First-principles data

[LAK on r2SCAN geometries] reduced-density amorphous InGaZnO₄ (ρ = 5.53 g cm⁻³), In atom (bonded to 5 O; to 6 O without the defect; 2.52 Å from the defect) at an O vacancy (charge 0; the missing O was bonded to 4 In; nearest metals In at 2.0 Å, In at 2.1 Å, In at 2.5 Å, In at 2.5 Å and Ga at 3.5 Å) (remark: such values missed their lab check, which had only other elements; a learned potential made the glass): ¹¹⁵In C_Q = 237 MHz